Computed values

(2×1) Si0.5Ge0.5(100) with one hydrogen atom chemisorbed on each atom of the surface dimers, etch step (*Si)GeH3 + *Si-H → *Si + *Si + GeH4(g) (GeH4 leaving, with a neighbour's H; once the site has reacted with 2 H2), initial d(Ge-H) = 1.53, 1.53, 1.54 Å and d(Ge-Si) = 2.39 Å at the reacting Ge, 2.39 Å bond broken, cell area 1.22 nm² by r²SCAN+rVV10 (remark: one random arrangement of the alloy) -> Ge-H distance at the transition state (a bond that the reaction forms) 1.62 Å, silicon–hydrogen separation in the transition state for the bond that breaks 2.02 Å, germanium–silicon separation in the transition state for the bond that breaks 3.26 Å, lower limit on the imaginary-mode frequency ν_i at the saddle point 270 cm-1
Si(111):H with one H per top Si, etch step (*Si)GeCl3 + H(g) → *Si• + GeHCl3(g) (H• breaking the last Ge-Si back bond, from the Ge side), simulation cell with a 1.15 nm² cross-section parallel to the surface by r²SCAN+rVV10 (remark: the saddle covers only a later part of the step) -> Ge-H separation at the saddle point (bond formed in the reaction) 1.52 Å, germanium-silicon distance in the transition-state geometry, for the bond that breaks 2.80 Å, lower bound on the imaginary frequency of the first-order saddle point 286 cm-1
H/Ge(110) at a coverage of one H on every top-layer Ge atom, etch step (*Ge)(*GeH)2GeH + H2(g) → (*Ge)(*GeH)GeH2 + *GeH2 (H2 breaking the Ge-Ge chain bond), computational cell spanning 1.36 nm² in the surface plane by r²SCAN+rVV10 -> Ge-H distance at the transition state (a bond that the reaction forms, shorter of two) 1.90 Å, Ge-H distance at the transition state (a bond that the reaction forms, longer of two) 2.12 Å, scissile H–H bond length in the transition-state geometry 0.85 Å, scissile Ge–Ge bond length in the transition-state geometry 3.35 Å, lower limit on the imaginary-mode frequency ν_i at the saddle point 890 cm-1